Calculated properties

Si(nPr)(OMe)3 adsorbed on bare TiN(100), intact molecule, surface coverage 0.56 nm^-2; r2SCAN+rVV10; shortest O-Ti bond length between adsorbate and surface 2.07 Å; shortest Si-N bond length between adsorbate and surface 1.78 Å; largest change in Si-O bond length on adsorption 0.203 Å; largest change in Si-C bond length on adsorption 0.045 Å